Calculated properties

LDA predicts that a sheet of Al4TeSe2S (+3% biaxial strain in its plane) (remark: doubtful) has an ionization potential (IP) of 5.88 eV. HSE06@PBE predicts that a sheet of Sb₂SSeTe (in-plane strain: +1.5%, biaxial) (remark: doubtful) has an ionization potential (IP) of 5.38 eV. r2SCAN gives a sheet of Sc₂Ge₂S₅ an ionization potential (IP) of 6.24 eV. RPBE gives a sheet of ZrSnS4 an ionization potential (IP) of 6.60 eV. PBE predicts that a sheet of MoS2 has an ionization potential (IP) of 5.94 eV. LDA predicts that a sheet of BiSb₃S₆ (fixed BiSb₃Se₆ cell) (remark: doubtful) has an ionization potential (IP) of 6.22 eV. SCAN gives a sheet of WS2 an ionization potential (IP) of 5.93 eV. LDA predicts that a sheet of GeSb₂Se₄ (remark: doubtful) has an ionization potential (IP) of 5.68 eV. PBEsol gives a sheet of MoO₃ (in-plane strain: +1.5%, biaxial) an ionization potential (IP) of 8.56 eV. PBE gives a sheet of GeNBr an ionization potential (IP) of 6.45 eV. HSE06 gives a sheet of Sc₂Te₃ (uniaxial ε = -1% along the shortest lattice translation) an ionization potential (IP) of 5.69 eV. HSEsol predicts that a sheet of GeBi2Te4 has an ionization potential (IP) of 5.63 eV. PBE predicts that a sheet of ordered W₀.₅Mo₀.₅Te₂ has an ionization potential (IP) of 4.80 eV. r2SCAN gives a sheet of BiSbSe₃ an ionization potential (IP) of 5.77 eV. PBEsol gives a sheet of ordered AlSe₀.₅S₀.₅ an ionization potential (IP) of 6.04 eV. revTPSS gives a sheet of Sb4Se3Te3 (remark: doubtful) an ionization potential (IP) of 5.02 eV. HSE06 gives a sheet of MnBi₂Te₄ (remark: doubtful: the step to a band edge, which was taken from another method's bands, may not hold here) an ionization potential (IP) of 5.24 eV. PBEsol gives a sheet of W3MoS8 an ionization potential (IP) of 5.80 eV. r2SCAN predicts that a sheet of CaCl₂ has an ionization potential (IP) of 8.57 eV. r2SCAN gives a sheet of ordered W₀.₅Mo₀.₅O₃ (in-plane strain: +1.2%, biaxial) (remark: doubtful) an ionization potential (IP) of 8.15 eV. PBE predicts that a sheet of InSbTe3 (+1% biaxial strain in its plane) (remark: doubtful) has an ionization potential (IP) of 4.89 eV. optB88-vdW gives a sheet of ZrSnS₂Se₂ (uniaxial ε = +1% along the shortest lattice translation) an ionization potential (IP) of 6.11 eV. LDA predicts that a sheet of Bi2Sc2SeTe5 (remark: doubtful) has an ionization potential (IP) of 5.45 eV. PBE+D2 predicts that a sheet of H2MnO2 (+1% biaxial strain in its plane) has an ionization potential (IP) of 1.89 eV. PW91 predicts that a sheet of GaS (+1.6% uniaxial strain along a shortest lattice vector, other dimensions held) has an ionization potential (IP) of 6.24 eV. PBEsol predicts that a sheet of Bi₂InSbTe₆ (remark: doubtful) has an ionization potential (IP) of 5.19 eV. PBEsol predicts that a sheet of CdMnCl₄ (-2% in-plane uniaxial strain perpendicular to the shortest lattice vector) has an ionization potential (IP) of 6.19 eV. PW91+SOC gives a sheet of LaYGeI2 (remark: doubtful) an ionization potential (IP) of 4.79 eV. optB86b-vdW predicts that a sheet of Bi₃SbTe₆ (uniaxial ε = +2% along the shortest lattice translation) has an ionization potential (IP) of 5.47 eV. HSE06 gives a sheet of GeS (fixed GeSe cell) an ionization potential (IP) of 5.40 eV. HSEsol gives a sheet of BN (+2.4% uniaxial strain along a shortest lattice vector, other dimensions held) an ionization potential (IP) of 6.73 eV. SCAN predicts that a sheet of WSeS (remark: doubtful) has an ionization potential (IP) of 5.42 eV.